Simulation summary

AlF3, recoiling Al atom, α-AlF3 structure, bonded to 6 F, 176-atom cell at 0 K, kicked along [0.3 0.7 -1 0.59], 9° from pointing at a bonded neighbour, on a line that passes 0.3 Å from the F atom 1.8 Å ahead, one trajectory after a recoil of 67.5 eV | r²SCAN molecular dynamics | final number of aluminum vacancies (V_Al): 0.00 | final number of fluorine vacancies (V_F): 1 | residual misplaced atom count (interstitial, shifted or anti-site): 2 | number of same-species replacements: 1 | final displacement of the primary knock-on atom: 0.0 Å